According to r2SCAN meta-GGA, the point defect Zn$_\text{Ga}$ in wurtzite GaN (P6$_{3}$mc) (in the q = -1 charge state) (remark: such values missed their lab check, which had only other elements) has an initial-state E$_{B}$(defective) − E$_{B}$(pristine) for Ga 2p, averaged over 11 atoms 3.2 Å from the defect center of -0.48 eV.

At the r2SCAN meta-GGA level, the point defect H$_\text{i}$ in zincblende GaAs (in the q = -1 charge state) (remark: such values missed their lab check, which had only other elements; one k-point can split like atoms by about 0.3 eV) shows a Ga 2p XPS binding energy shift from the pristine host (initial-state approximation, one atom 1.7 Å away from the defect center) of -0.90 eV, an initial-state E$_{B}$(defective) − E$_{B}$(pristine) for Ga 2p, averaged over 3 atoms 2.5 Å from the defect center of -0.30 eV and an initial-state E$_{B}$(defective) − E$_{B}$(pristine) for Ga 2p, averaged over 4 atoms 4.7 Å from the defect center of -0.24 eV.

According to r2SCAN meta-GGA, a nearest-neighbor Al$_\text{Ga}$–Mg$_\text{Zn}$ pair in InGaZnO$_{4}$ (indium gallium zinc oxide) (P2/m) (Ga/Zn row ordering, q = 0) (remark: such values missed their lab check, which had only other elements) has a Ga 2p XPS binding energy shift from the pristine host (initial-state approximation, one atom 2.6 Å away from the defect center) of 0.09 eV, a Ga 2p XPS binding energy shift from the pristine host (initial-state approximation, one atom 3.5 Å away from the defect center) of 0.07 eV, a Zn 2p XPS binding energy shift from the pristine host (initial-state approximation, one atom 3.6 Å away from the defect center) of 0.05 eV and an initial-state E$_{B}$(defective) − E$_{B}$(pristine) for Zn 2p, averaged over 2 atoms 4.3 Å from the defect center of 0.06 eV.

According to r2SCAN meta-GGA, a nearest-neighbor C$_\text{O}$–H$_\text{i}$ pair in β-Ga$_{2}$O$_{3}$ (O site (3 × Ga, 1.84–1.94 Å), q = +1) (remark: such values missed their lab check, which had only other elements) has a Ga 2p XPS binding energy shift from the pristine host (initial-state approximation, one atom 3.4 Å away from the defect center) of 0.01 eV, a Ga 2p XPS binding energy shift from the pristine host (initial-state approximation, one atom 3.5 Å away from the defect center) of 0.62 eV, an initial-state Ga 2p core-level binding-energy shift relative to the perfect crystal (single atom 3.8 Å from the defect center, lower value of the 2 inequivalent sites at that distance) of 0.54 eV and an initial-state ΔE$_{B}$(Ga 2p) w.r.t. perfect crystal (one atom at r = 3.8 Å from defect center, higher-valued of 2 site types at this r) of 0.68 eV.